Calculated properties

formula  space group  system  functional  remark  result
CaNaAuGeS4  C2  -1.5% biaxial strain in the (010) plane  GGA-PBEsol  -  volume per atom 22 Å3/atom
Cd3MgS3Te  Amm2  -  HSE  doubtful: it includes the strain energy of another functional's geometry  formation energy -0.7 eV atom⁻¹
TaGeBi  #129  -  r²SCAN  -  volume per atom 20 Å3/atom
Al5GaP5As  #1  -  r²SCAN  -  average electron effective mass 0.32 m_0
PtCoNiSi6  #44  -  r²SCAN  -  DOS within ~0.2 eV of EF 0.135 states/eV per atom
TaVIr2  I4/mmm  -  v2-sregTM  -  DOS within ~0.4 eV of EF 0.963 states/eV per atom
Ca2CuGa3Al4  #115  -  WC  -  volume per atom 19 Å3/atom
TaNb5C6  #155  biaxial ε∥ = -1.5%, (0001) plane  WC  -  DOS within ~0.4 eV of EF 0.419 states/eV per atom